{"compound": "W2MoO9", "space_group": "Cmmm", "system": "(010) in-plane biaxial strain of -1.5%", "method": "PET-OMat-S (machine-learned potential)", "volume [Å³ per atom]": 15.1}
{"compound": "trigonal Te", "space_group": "P3121", "system": "+1.5% uniaxial strain along [11-20], other dimensions held", "method": "PBE+D3(BJ)", "mean distance to the nearest neighbour [Å]": 2.932, "shortest distance from Te to its first shell of neighbours [Å]": 2.932, "longest distance from Te to its first shell of neighbours [Å]": 2.936}
{"compound": "TaWCo4", "space_group": "P-6m2", "method": "WC", "density of states within about 0.4 eV of the Fermi level [states/eV per atom]": 1.456}
{"compound": "Li2TaNbO6", "space_group": "C2", "system": "+1% strain applied along the [010] axis", "method": "MS2", "remark": "doubtful", "mean electron effective mass [electron masses]": 4.05}